First-principles data

Cr (elemental chromium), (001)-oriented slab, about 10 Å thick, with Mn for the outermost Cr
functional: DFT (PBE)
remark: doubtful
net magnetic moment μ: 0.77 Bohr magnetons per atom

L12 FePd3, (111) face, 8.8 Å film
functional: DFT (PBE)
net magnetic moment μ: 1.05 Bohr magnetons per atom